Calculated properties

Calculations on Ir3 Mo1 Ti4(100) (I4/mmm) (8.8-Å-thick slab) with LDA yield a D(E) averaged from about 0.2 eV below to about 0.2 eV above EF of 0.732 states/eV per atom.
Calculations on Sc2NiAs (Amm2) with GGA-PBEsol yield a transverse wave speed cT in a polycrystalline solid of 3.452 km/s and an elastic Debye temperature θD of 442.6 K.
Calculations on Fe5 Mn1 Ni4 (P4/mmm) with MEAM (force field) yield a K0 of 173 GPa.
With GGA-PBEsol, we obtain for Li(Ag) in Ag1 Al1 S2 (P3m1) (1 of 9 replaced) a substitution energy of -2.09 eV.
Calculations on Be1 Cd1 Se2 (I-42d) with HSEsol yield a theoretical bandgap of 2.68 eV.
Calculations on NiAs-type NbS(11-20) (9.8-Å-thick slab) with HSE yield a WF of 3.92 eV.
With r²SCAN, we obtain for Bi(Pd) in Pd3 V1 (Pm-3m) (1 of 24 replaced) a D(E) averaged from about 0.4 eV below to about 0.4 eV above EF of 0.725 states/eV per atom, a spin polarization P close to the Fermi level of 66.65 %, a cell spin magnetic moment of 15.13 μB and a max. atomic spin moment ms of 1.972 μB.
Calculations on La1 Y4 (R-3m) with MACE-MPA-0 (machine-learned potential) yield an elastic constant C44 of 17.88 GPa, a Voigt-Reuss-Hill Poisson ratio ν_VRH of 0.275, a longitudinal acoustic velocity (polycrystalline average) of 3.673 km/s, a transverse wave speed cT in a polycrystalline solid of 2.045 km/s and an elastic Debye temperature θD of 210.6 K.
With LAK, we obtain for CuGaSi2O6 (R3) a me* of 0.38 mₑ.
With HSE, we obtain for Sn substituting for Pb in FrPbF3 (R3c) (1 in 6) an a-axis lattice constant of 7.029 Å, a c-axis lattice parameter of 16.40 Å, a doped-site bond distance d_avg, averaged over the 6 nearest neighbours of 2.437 Å and a per-atom volume change ΔV/V0 of 0.886 %.
With PET-OMAD-S (machine-learned potential), we obtain for Zr5C4 (R-3m) a K0 of 160 GPa.
Calculations on Al(Si) (next to 2 Nb, 9 Si and 3 W) in Nb2 Si6 W1 (C222) (16.7% Al substitution) with LDA yield a D(E) averaged from about 0.4 eV below to about 0.4 eV above EF of 0.328 states/eV per atom.
Calculations on a two-dimensional (2D) nanosheet of Br2 F1 K1 Sn1 (P2_1/m) (2-layer stack) with HSE06+D3 yield a conduction band minimum below the vacuum level of 2.61 eV.
With LDA, we obtain for Al1 Cu3 Ni4 (Pmm2) a D(E) averaged from about 0.4 eV below to about 0.4 eV above EF of 0.796 states/eV per atom.
With r²SCAN, we obtain for neutral Va(Sc) (site 1 of 2) in La3 O6 Sc1 (R-3) (40 atoms/cell) a cell spin magnetic moment of 3 μB and a max. atomic spin moment ms of 0.248 μB.
Calculations on a neutral Al vacancy (next to 6 Al, 2 La and 4 Sc) in LaSc3Al8 (P3m1) (36-atom cell) with r²SCAN+D3(BJ)-ATM yield a D(E) averaged from about 0.4 eV below to about 0.4 eV above EF of 0.587 states/eV per atom.
Calculations on Ag4Al3InSe8 (C2) with GGA-PBEsol yield a me* of 0.10 mₑ.
Calculations on Sr(Ca) in Ca1 F4 Pd1 (I4/mcm) (1 of 4 replaced) with r²SCAN yield a substitution energy of -0.04 eV.
With PET-OMat-S (machine-learned potential), we obtain for neutral Va(N) in N2 S1 U2 (P-3m1) (30-atom simulation cell, with respect to the elemental phases) an E_f of 3.78 eV.
With HSE, we obtain for SrNbIr2Al (I-4m2) a D(E) averaged from about 0.4 eV below to about 0.4 eV above EF of 0.648 states/eV per atom.
Calculations on a neutral Ge vacancy in Al5Ge (Cmmm) (36-atom cell, Ge-rich) with HSE (remark: doubtful: it includes the strain energy of another functional's geometry) yield an E_f of 0.17 eV.
With GGA-PBEsol, we obtain for VNi2Al (P4/mmm) an average volume per atom of 11.6 Å^3/atom.
Calculations on a (001)-oriented film of Ir2 Y5 (approximately 7 Å thick) with HSE yield a theoretical bandgap of 0.00 eV.
With PBEsol+D3(BJ), we obtain for N(Se) (next to 2 Cu and 2 Ge) in orthorhombic Cu2GeSe3 (1 of 15 replaced) a D(E) averaged from about 0.4 eV below to about 0.4 eV above EF of 0.288 states/eV per atom.